DFT-LDA run on ordered LaGa0.5Al0.5O3 (R-3, No. 148) finished: static dielectric constant κ = 28.7
r2SCAN meta-GGA run on Al2Si2O7 (C2/c, No. 15), (001)-oriented surface, 13.2 Å film finished: nearest-neighbor distance averaged over all atoms = 1.636 Å, film thickness t from the outermost nuclear positions = 11.55 Å, shortest interatomic distance = 1.587 Å
r2SCAN+D3(BJ) run on HfPtSe3Te (Pm, No. 6), freestanding sheet, 1 layer (remark: doubtful) finished: CBM depth below vacuum = 4.89 eV
PBEsol+D3 run on rhombohedral lanthanum gallium oxide, (11-20)-oriented surface, 11.1 Å film (remark: doubtful: it includes the strain energy of another functional's geometry) finished: surface formation energy = 1.53 J m-2
GGA-PBE run on strontium zinc nitride Sr2ZnN2 (I4/mmm, No. 139), Al atom occupying a Zn lattice site (AlZn), 1 in 5 (remark: doubtful: it includes the strain energy of another functional's geometry) finished: substitution energy E_sub = -0.40 eV
MACE-MPA-0+D3(BJ) (machine-learned potential) run on InGaZnO4 (indium gallium zinc oxide) (R3m, No. 160), (11-20)-oriented surface, 5.0 Å film finished: surface formation energy = 1.37 J m-2
GGA-PBEsol run on InGa5P3As3 (Pm, No. 6), Ge atom occupying a P lattice site (GeP) (site 2 of 3), 1 in 6 finished: unit-cell edge length a = 5.627 Å, unit cell dimension b = 3.973 Å, lattice parameter c = 12.02 Å, average distance from the dopant site to its 4 nearest neighbors = 2.420 Å, ΔV/V (per-atom volumes) = 1.099 %
HSE06@PBE run on HgSbS3 (P-1, No. 2), freestanding sheet, 1 layer finished: E_vac − E_VBM = 6.85 eV
GGA-PBEsol run on PbSnSSe (R3m, No. 160), (11-20)-oriented surface, 12.6 Å film finished: calculated E_gap = 1.13 eV
r2SCAN meta-GGA run on C15 YRh2, neutral B in an interstitial position (B_i), 24-atom cell, Rh-rich (remark: doubtful: it includes the strain energy of another functional's geometry) finished: formation energy = 1.59 eV
GGA-PBE run on intermetallic PdNi (C2/m, No. 12) finished: DOS within ~0.2 eV of E_F = 1.568 states/eV per atom, mean Fermi speed = 2.290 10⁵ m/s, spin polarisation in the vicinity of the Fermi level = -79.69 %, largest atomic spin magnetic moment = 0.863 μ_B
rSCAN run on TiGeSi (F222, No. 22), (110)-oriented surface, 8.4 Å film finished: DOS within ~0.2 eV of E_F = 0.508 states/eV per atom